Calculated properties

At the r2SCAN+rVV10//rev-vdW-DF2 level, AlF2I* → AlFI* + F* on Al/Ni-terminated NiAl(110) (remark: this method puts whole depositions too far uphill; a bond is so stretched that an adsorbate may be little more than its pieces) shows a ΔE_r (each adsorbed species calculated separately) of 0.99 eV. At the optB88-vdW//r2SCAN+rVV10 level, the reaction Ru(tmm)(CO)3 → Ru(tmm)(CO)2* + CO* (Ru(tmm)(CO)3 = tricarbonyl(trimethylenemethane)ruthenium) at a full inhibitor layer of acetic acid (bound by AcOH → C2H3O2* + ½ H2; 7.4 per nm²), less one molecule per cell, on bare W(110) surface (1.48 nm² cell) (remark: not checked against measurements; the inhibitors move aside, over an unknown barrier) shows a ΔE, separated reactants → adsorbed products of -0.23 eV. According to optB88-vdW//r2SCAN+rVV10, the reaction [C2H3O2]* + Ru(C6H6)(chd) → [C2H3O2]Ru(C6H6)* + chd (Ru(C6H6)(chd) = (benzene)(1,3-cyclohexadiene)ruthenium) at a full inhibitor layer of acetic acid (bound by AcOH → C2H3O2* + ½ H2; 5.6 per nm²) on clean (100) surface of TiN (1.78 nm² cell) (remark: not checked against measurements; a spectator ligand has slipped on or left its metal) has a ΔE, separated reactants → adsorbed products of 2.61 eV and a ΔE_r for non-interacting reactants going to non-interacting products of 3.21 eV. At the rev-vdW-DF2 level, the reaction Mo(CH2CHCH2)4* + O* → Mo(CH2CHCH2)3* + CH2CH(CH2)O* on Mo(110) (remark: this method puts whole depositions too far uphill) shows a ΔE_r (each adsorbed species calculated separately) of -2.45 eV. According to RPBE//r2SCAN+rVV10, the ligand transfer F* + Al(CH3)3 → CH3* + AlF(CH3)2, which hands CH3 to a top Ca atom (originally bonded to 7 F) on CaF2(111) (1.52 nm² cell) (remark: not checked against measurements; the ligand ends on another atom) has an energy change of reaction, separated reactants to products after desorption of 1.16 eV. According to optB88-vdW//rev-vdW-DF2, Ni–CH3N(CH3)CH2C(CH3)O bond cleavage, Ni(CH3N(CH3)CH2C(CH3)O)* → Ni* + CH3N(CH3)CH2C(CH3)O*, on Ni/Si-terminated NiSi (111) (remark: this method puts whole depositions too far uphill) has a ΔE_r (each adsorbed species calculated separately) of -0.30 eV. According to r2SCAN+rVV10//rev-vdW-DF2, the reaction Ir(cod)(Cp)* → Ir(cyclo[CCH2CH2CHCHCH2CH2CH])(Cp)* + H* on Ir(211) (cod: 1,5-cyclooctadiene) (remark: this method puts whole depositions too far uphill) has a ΔE_r (each adsorbed species calculated separately) of -3.57 eV. At the rev-vdW-DF2//r2SCAN+rVV10 level, the etch step (*N)2GeF2 + HCl(g) → (*N)GeClF2 + *NH (HCl breaking the Ge-N back bond; once the site has reacted with 1 HF; Ge in place of the reacting Si atom; the site also has a dative bond to *NH2) on β-Si3N4(0001) with NH2 and NH coverages of 6.0 and 6.0 nm⁻² (1.50 nm² cell) (remark: not checked against measurements; other bonds change too) shows a net energy change from non-interacting reactants to product at the preferred site among those tested of -0.85 eV. According to optB88-vdW//rev-vdW-DF2, SiF2(ads) → SiF(ads) + F(ads) on Si-terminated tetragonal WSi2(112) (remark: not checked against measurements; the surface itself rearranges) has a ΔE_r (each adsorbed species calculated separately) of 0.00 eV. At the rev-vdW-DF2//r2SCAN+rVV10 level, the reaction O-H* + MoO2Cl2 → O-MoO2Cl* + HCl at a full inhibitor layer of butanethiol (bound by BuSH + OH* → C4H9S* + H2O; 2.7 per nm²) on a-TiO2 slab with 4.1 surface OH per nm² (1.46 nm² cell) (remark: not checked against measurements; one patch of a glass that a learned potential made) shows a ΔE, separated reactants → adsorbed products of -0.46 eV. At the optB88-vdW//rev-vdW-DF2 level, the PH3* → PH2* + H* step on the Si-terminated PtSi(011) slab (axes b < a < c) (remark: not checked against measurements) shows a ΔE_r (each adsorbed species calculated separately) of -0.92 eV. According to rev-vdW-DF2, the reaction Ru(dmbd)(CO)2* → Ru(dmbd)(CO)* + CO* on Al-terminated RuAl(100) (dmbd: 2,3-dimethylbutadiene) (remark: this method puts whole depositions too far uphill) has a ΔE_r (each adsorbed species calculated separately) of -0.13 eV. At the optB88-vdW//r2SCAN+rVV10 level, the reaction Ru(EtCp)2 → C14H17Ru* + H* (by C-H scission, and then H2O leaves to the gas; Ru(EtCp)2 = bis(ethylcyclopentadienyl)ruthenium) at a full inhibitor layer of (dimethylamino)trimethylsilane (bound by SiMe3(NMe2) + H* → SiC3H9* + C2H7N; 2.8 per nm²) on Cu2O(100) with a bridging OH density of 5.6 nm⁻², as a model of the native oxide on Cu (1.43 nm² cell) (remark: not checked against measurements; a surface atom is drawn up, over an unknown barrier) shows a ΔE, separated reactants → adsorbed products of 1.55 eV and a ΔE_r for non-interacting reactants going to non-interacting products of 2.86 eV. At the HSE06-D3(BJ)//r2SCAN+rVV10 level, the reaction OH* + OctSH → C8H17S* + H2O (OctSH = 1-octanethiol) on amorphous SiO2 with 4.1 OH per nm² (2.90 nm² cell) (remark: not checked against measurements; one patch of a glass that a learned potential made; the slab has a lower form) shows a ΔE, separated reactants → adsorbed products of -0.83 eV, a ΔE_r for non-interacting reactants going to non-interacting products of -0.28 eV and a byproduct desorption energy, E_des of 0.55 eV. According to optB88-vdW//rev-vdW-DF2, the splitting of Al(CH3)3I* into Al(CH3)2I* and CH3* on the Al3Ta(110) surface with aluminum as the outermost layer (remark: this method puts whole depositions too far uphill) has a ΔE_r (each adsorbed species calculated separately) of -0.47 eV. At the r2SCAN+rVV10//rev-vdW-DF2 level, the elementary step SiF4* + * → SiF3* + F* on Ru(0001) (remark: not checked against measurements) shows a ΔE_r (each adsorbed species calculated separately) of -0.14 eV. According to HSE06-D3(BJ)//r2SCAN+rVV10, the reaction Br* + H* → HBr(g) (recombinative desorption) at two neighbouring atoms of a step's edge (Ge-Br and Ge-H) on otherwise hydrogen-terminated Si(001) 2x1 surface with non-rebonded SB-type steps (4.73 nm² cell) (remark: not checked against measurements; a state with two lone dangling bonds may have a lower, spin-polarized form) has a reaction energy to the adsorbed products, before desorption of 2.41 eV. At the rev-vdW-DF2 level, CH3NCCH2* + O* -> CH2CNCH2* + OH* on Cu (111) (remark: not checked against measurements) shows a ΔE_r (each adsorbed species calculated separately) of -0.24 eV. At the r2SCAN+rVV10//rev-vdW-DF2 level, SiCl2F2_ad → SiClF2_ad + Cl_ad on TiSi2(021) (C49 phase, Si termination, axes b > c > a) (remark: not checked against measurements) shows a ΔE_r (each adsorbed species calculated separately) of -1.20 eV. According to rev-vdW-DF2, the reaction Al(acac)I* → AlI* + acac* on Al-terminated θ-CuAl2(001) (acac: acetylacetonate) (remark: this method puts whole depositions too far uphill; the surface itself rearranges) has a ΔE_r (each adsorbed species calculated separately) of 0.42 eV. At the r2SCAN+rVV10//rev-vdW-DF2 level, the reaction MoO(OH)* + H* → MoO* + H2O* on Si-terminated Mo5Si3(110) (remark: this method puts whole depositions too far uphill) shows a ΔE_r (each adsorbed species calculated separately) of 1.40 eV. According to r2SCAN+rVV10//rev-vdW-DF2, the decomposition of adsorbed CH3OH to adsorbed CH3 and OH over the Mo/N-terminated (001) surface of β-Mo2N (remark: not checked against measurements) has a ΔE_r (each adsorbed species calculated separately) of -1.14 eV. According to ωB97M-V//r2SCAN+rVV10 with a CCSD(T) cluster correction, the reaction H* + H* → H2(g) (recombinative desorption; both atoms leave one Si atom) with both atoms from the first of two neighbouring top atoms that aren't dimerised (SiH-H and SiH-H) on H-covered Si(001)-2×1 (2.36 nm² cell) (remark: not checked against measurements) has a reaction energy with products at infinite separation of 1.91 eV and a reaction energy to the adsorbed products, before desorption of 2.12 eV. According to RPBE//rev-vdW-DF2, the surface step MoF6* + SiH3* → MoF5* + SiH3F* on the silicon-terminated (112) face of tetragonal MoSi2 (remark: this method puts whole depositions too far uphill) has a ΔE_r (each adsorbed species calculated separately) of 0.28 eV. At the r2SCAN on r2SCAN+rVV10 geometries level, the reaction Si-Si + H2 → Si-H + H-Si of one molecule with one Si-Si bond in hydrogenated amorphous silicon carbide (SiC:H) with 42% H (modelled as Si40C44H60) (mean over 3 typical bonds) (remark: the same calculation in r2SCAN+rVV10 missed its lab check on reaction energies; the glass is a bond-switching model) shows a Δ_rE relative to the infinitely separated molecule and glass, negative if exoergic of 0.76 eV. According to rev-vdW-DF2, NH3* → NH2* + H* on Rh(111) precovered with 2.0 CH2CHCH2/nm² (1.01 nm² cell) (remark: not checked against measurements) has a ΔE_r (each adsorbed species calculated separately) of 0.00 eV. At the RPBE//rev-vdW-DF2 level, the reaction Al(C2H5)* → Al* + C2H5* on Al-terminated Al3Ti(110) (remark: this method puts whole depositions too far uphill) shows a ΔE_r (each adsorbed species calculated separately) of 0.52 eV. According to r2SCAN+rVV10//rev-vdW-DF2, the reaction TiCpCl3* → TiCl3* + (Cp)* on Si-terminated TiSi(210) (axes b < c < a) (remark: this method puts whole depositions too far uphill) has a ΔE_r (each adsorbed species calculated separately) of -0.28 eV. According to ωB97M-V//r2SCAN+rVV10, the ligand transfer Cl* + CH3COOH → CH3COO* + HCl, which hands CH3COO to a top Hf atom (originally bonded to 4 O and 3 Cl) on chlorinated monoclinic HfO2(-111), with 9.2 Cl per nm² (1.31 nm² cell) (remark: not checked against measurements; a far lower form of the product probably exists; includes the strain of a crowded layer) has a reaction energy from the separated reactants to the adsorbed products, before desorption of -0.30 eV. At the r2SCAN+rVV10 level, the reaction Zr-O + H2O → Zr-OH + H-O of one molecule with one Zr-O bond in a-ZrO2 (lowest found in a search over such bonds) (remark: this method missed its lab check on reaction energies; a learned potential made the glass; the search is unsure in glasses with a metal; the attacked bond doesn't fully break) shows a Δ_rE relative to the infinitely separated molecule and glass, negative if exoergic of -1.26 eV. According to optB88-vdW//rev-vdW-DF2, the reaction AlH(iPr-amd)* → AlH* + iPr-amd* on Co(0001) (iPr-amd: N,N'-diisopropylacetamidinate) (remark: this method puts whole depositions too far uphill) has a ΔE_r (each adsorbed species calculated separately) of -0.11 eV. At the optB88-vdW//rev-vdW-DF2 level, the reaction C2H5* → C2H4* + H* on Si-terminated ZrSi2(021) (axes c < a < b) (remark: not checked against measurements) shows a ΔE_r (each adsorbed species calculated separately) of 0.33 eV.